Computed values

| Formula | Space group | System | Theory | Remark | Surface energy [J/m2] |
|---|---|---|---|---|---|
| Zr2Ru3PdSi3 | Amm2 | (110)-oriented surface, 5.3 Å slab | WC | doubtful: it includes the strain energy of another functional's geometry | 2.33 |
| SrLaAgSe3 | P21/m | (100)-oriented surface, 15.3 Å slab | DFT (PBEsol) | - | 0.72 |
| Gd2OS2 | P21/c | (110)-oriented surface, 10.6 Å slab | DFT (PBEsol) | - | 1.10 |
| VNiGa | I4mm | (110) surface, 11.3 Å film | hybrid DFT (HSE06) | doubtful: it includes the strain energy of another functional's geometry | 1.92 |
| In2GaAlS6 | C2/c | (010)-oriented surface, 7.8 Å slab | HSE03 | doubtful: it includes the strain energy of another functional's geometry | 0.25 |
| BaCaZnIn | F-43m | (110)-oriented surface, 8.3 Å slab | DFT (r2SCAN) | - | 0.55 |
| Ti2ZnAl | P4/mmm | (110)-oriented surface, 9.9 Å slab | MS1 | doubtful: it includes the strain energy of another functional's geometry | 1.85 |
| Mg2PtPd3 | Cmmm | (100)-oriented surface, 4.0 Å slab | optB88-vdW | doubtful: it includes the strain energy of another functional's geometry | 1.58 |
| Ca4Se3 | R-3m | (11-20)-oriented surface, 10.3 Å slab | DFT (PBEsol) | - | 0.77 |
| Mg2Ga | P-62m | (10-10)-oriented surface, 14.0 Å slab | PBEsol+D3(BJ) | doubtful: it includes the strain energy of another functional's geometry | 1.09 |
| SrAu2AgZn2 | P-3m1 | (11-20)-oriented surface, 6.7 Å slab | DFT-LDA | doubtful: it includes the strain energy of another functional's geometry | 1.33 |
| CaZn2Bi2 | P-3m1 | (10-11)-oriented surface, 10.4 Å slab | PET-OMat-S (machine-learned potential) | - | 0.16 |
| HfPd8Al2 | Immm | (001)-oriented surface, 18.2 Å slab | hybrid DFT (HSE06) | doubtful: it includes the strain energy of another functional's geometry | 1.49 |
| SrZnSn2 | P21/m | (010)-oriented surface, 4.5 Å slab | WC | doubtful: the reference from which the result counts may be unsound | 0.74 |
| HfZr2MoC4 | C2/m | (010)-oriented surface, 8.1 Å slab | HSE12 | doubtful: it includes the strain energy of another functional's geometry | 3.16 |
| NbIrB3 | Cmcm | (001)-oriented surface, 9.5 Å slab | DFT (r2SCAN) | - | 2.49 |
| SrMnSi | P4/nmm | (100) surface, 7.9 Å film | DFT (PBEsol) | - | 1.10 |
| Ca2PbBr6 | P-31m | (10-10)-oriented surface, 12.6 Å slab | r2SCAN+SOC | doubtful: it includes the strain energy of another functional's geometry | 0.35 |
| SrCuGe | I41md | (110)-oriented surface, 7.6 Å slab | SevenNet-0 (machine-learned potential) | - | 0.67 |
| HfPd3Al2 | P-3m1 | (10-10)-oriented surface, 11.5 Å slab | hybrid DFT (HSE06) | doubtful: it includes the strain energy of another functional's geometry | 1.73 |
| MoCo2Al | Fm-3m | (110)-oriented surface, 4.1 Å slab | PBEsol+SOC | doubtful: it includes the strain energy of another functional's geometry | 2.21 |
| Nb3CN2 | P21 | (010) surface, 15.6 Å film | DFT (r2SCAN) | - | 2.43 |
| KCuFCl2 | I4/mcm | (100) surface, 13.9 Å film | DFT-LDA | doubtful: it includes the strain energy of another functional's geometry | 0.41 |
| Y3Rh2NiIn3 | P-62m | (10-10)-oriented surface, 6.4 Å slab | r2SCAN+rVV10 | doubtful: it includes the strain energy of another functional's geometry | 1.62 |
| CsRbCaCl4 | I4mm | (100)-oriented surface, 13.3 Å slab | PET-MAD-S 1.6 (machine-learned potential) | - | 0.20 |
| CaZnP | C2/m | (100) surface, 9.6 Å film | hybrid DFT (HSE06) | doubtful: it includes the strain energy of another functional's geometry | 1.07 |
| RhAl3 | P63/mmc | (0001)-oriented surface, 15.5 Å slab | BLYP | doubtful: it includes the strain energy of another functional's geometry | 0.78 |
| BaAgSbSe3 | P21/m | (010)-oriented surface, 10.6 Å slab | DFT (PBEsol) | - | 0.54 |
| YZr3C2S2 | P3m1 | (11-20)-oriented surface, 8.6 Å slab | DFT (r2SCAN) | - | 2.07 |
| Ni4InSb | Cmcm | (010) surface, 8.7 Å film | MACE-MPA-0 (machine-learned potential) | - | 1.08 |
| PbCd2ZnSe4 | Cm | (010)-oriented surface, 10.6 Å slab | N12 | doubtful: it includes the strain energy of another functional's geometry | 0.09 |
| Y5HfN6 | C2/m | (010)-oriented surface, 5.1 Å slab | hybrid DFT (HSE06) | doubtful: it includes the strain energy of another functional's geometry | 2.47 |